{"compound": "CaMgW2O8 (calcium magnesium tungsten oxide)", "space_group": "I-4, no. 82", "method": "HSE06", "remark": "doubtful: the cell and its end members may not have kept one structure", "energy of mixing from CaWO4 and MgWO4 in the I41/a structure [meV/atom]": 21.99}